{"compound": "ordered W0.5Mo0.5Se0.5Te1.5", "space_group": "P-6m2, No. 187", "system": "Nb_W center (next to 6 Te), 1-in-6 replacement", "method": "rev-vdW-DF2", "substitutional energy [eV]": -1.0}